{"formula": "m-HfO2", "case": "iron replacing hafnium (Fe(Hf)), charge +1, spin 5/2, about C1 symmetry, nucleus: O with 1 Fe at 2.05 Å and 3 Hf at 2.10 to 2.22 Å, 2.05 Å from the atom with the most spin", "xc": "PBEsol on HSE06 geometries", "remark": "not a gapped ground state in this method", "isotropic ¹⁷O hyperfine constant A_iso [MHz]": -12.7, "anisotropic part b of the ¹⁷O hyperfine interaction (A∥ = a_iso + 2b) [MHz]": -3.08, "nuclear quadrupole coupling constant of ¹⁷O [MHz]": -1.69, "Voronoi spin population of the atom [electrons]": 0.129}
{"formula": "low quartz (SiO2)", "case": "gallium replacing silicon (Ga(Si)), charge +1, spin 1, about C1 symmetry, nucleus: O with 1 Si at 1.69 Å and 1 Ga at 1.93 Å, with the most spin, mean of 2 alike", "xc": "DD-PBE0 on HSE06 geometries", "remark": "HSE06, which gave the structure, may spread the hole too far", "isotropic ¹⁷O hyperfine constant A_iso [MHz]": -32.7, "anisotropic part b of the ¹⁷O hyperfine interaction (A∥ = a_iso + 2b) [MHz]": -67.1, "nuclear quadrupole coupling constant of ¹⁷O [MHz]": -14.4, "Voronoi spin population of the atom [electrons]": 0.895}
{"formula": "α-Al2O3", "case": "silicon–vacancy complex (Si(Al)–Vac(O)), charge 0, spin 1/2, about C1 symmetry, nucleus: O with 1 Si at 1.81 Å and 3 Al at 1.88 to 1.98 Å, 1.81 Å from the atom with the most spin", "xc": "DD-PBE0 on HSE06 geometries", "remark": "this charge is never the stable one", "isotropic ¹⁷O hyperfine constant A_iso [MHz]": -54.8, "anisotropic part b of the ¹⁷O hyperfine interaction (A∥ = a_iso + 2b) [MHz]": -5.68, "nuclear quadrupole coupling constant of ¹⁷O [MHz]": -2.78, "Voronoi spin population of the atom [electrons]": 0.035}
{"formula": "β-Ga2O3", "sg": "C2/m, monoclinic", "case": "chromium replacing gallium (Cr(Ga)), charge +1, spin 1, on the Ga site with 6 O at a mean 2.00 Å, about Cs symmetry, nucleus: O with 1 Cr at 1.85 Å and 2 Ga at 1.89 Å, 1.85 Å from the atom with the most spin", "xc": "DD-PBE0 on HSE06 geometries", "isotropic ¹⁷O hyperfine constant A_iso [MHz]": 7.33, "anisotropic part b of the ¹⁷O hyperfine interaction (A∥ = a_iso + 2b) [MHz]": 5.02, "nuclear quadrupole coupling constant of ¹⁷O [MHz]": 3.89, "Voronoi spin population of the atom [electrons]": -0.048}